First-principles data

CCH2CH2CO on Ru(0001) / rev-vdW-DF2 (remark: this method missed its lab check) / ΔE_form with CH4, H2O and H2 gases as the energy reference: 2.85 eV
t-Hf0.5Zr0.5O2:Ba (P42/nmc) with 6.25% Ba on the cation sublattice and 3.12% charge-compensating V_O on the O sublattice, zero stress, one Hf15Zr15Ba2O62 special quasirandom structure (SQS) / GGA-PBEsol (remark: not checked against measurements; the tetragonal cell is distorted, and is tetragonal only on average) / mean high-frequency relative permittivity: 5.25
carbon (space group Fd-3m), Cl at an interstitial site (Cl_i) / DD-RSH-CAM (remark: a lower state may be missing; this method missed its lab check) / most positive stable charge: 1 e / lowest stable charge state: -1 e
(0001) face of beta-Si3N4 bearing 6.0 NH2 and 6.0 NH species per square nanometre, N atom (in C6H23HfN6Ti; bonded to 2 H and Hf; accepting an H bond from N) of the adsorbed product of the step Hf-N-H* + Ti(NMe2)4 → Hf-N-Ti(NMe2)3* + HNMe2 (earlier: HfCl4 binds at N-H and loses Cl as HCl, then NH3 replaces the grafted group's Cl with NH2, releasing HCl (three times)), adsorption density 0.67 nm⁻² / HSE06 ΔSCF on r²SCAN+rVV10 geometries (remark: not checked against measurements; the product may have lower forms) / N 1s CLS relative to N coordinated to 3 H in an isolated NH3 molecule: -4.65 eV
Ni/TiN(100) (single adatom, bare surface) / r²SCAN+rVV10 (remark: this method missed its lab check on metal adatoms; the program warned about an electronic state) / adatom binding energy relative to the free atom (negative = bound): -2.648 eV
α-Al2O3 (space group R-3c), C on Al's site next to a vacancy of Al, charge -1, spin 1/2, about C1 symmetry, nucleus: Al with 6 O at 1.89 to 1.95 Å, part of the defect, 5.84 Å from the atom with the most spin / PBEsol on HSE06 geometries (remark: the isotropic part lacks core polarization) / isotropic component of the aluminum-27 hyperfine interaction: -0.07 MHz / ²⁷Al dipolar hyperfine coupling b (A∥ = a_iso + 2b): 0.10 MHz
the reaction CH3CH2CH2CH3* → CH3CH2CH2CH2* + H* on Si-terminated tetragonal WSi2(112) / optB88-vdW//rev-vdW-DF2 (remark: not checked against measurements) / energy change of the surface reaction, each species adsorbed on its own: -0.86 eV
aqueous cleavage of the Si-H bond of SiH(SiH3)2-H (a cluster model of silicon) by F⁻ with NH4⁺, 3 additional explicit water molecules, 1 M preassociated etchant, associative pathway / r²SCAN-D4/SMD//B3LYP-D4 (remark: this method missed its lab check) / effective activation Gibbs energy at 25 °C (maximum rise above the lowest preceding minimum, reactants included): 88.1 kJ/mol / base-10 logarithm of the per-bond Eyring rate in s⁻¹ at 25 °C and a pre-associated etchant concentration of 1 mol L⁻¹: -2.6